| compound | space group | case | method | remark | V/N [Å3/atom] |
|---|---|---|---|---|---|
| NiPd2PtSi4 | Pm, monoclinic | - | PET-OMat-S (machine-learned potential) | - | 14.4 |
| NbTa2PS10 | Pmm2, orthorhombic | at 1 GPa | LDA | doubtful: the cell's symmetry or starting geometry may have kept it from a lower structure | 20.7 |
| Cd4SSeTe2 | Pm, monoclinic | - | PBE | - | 31.7 |
| Ge7C | Amm2, orthorhombic | - | GFN1-xTB (tight binding) | - | 21.5 |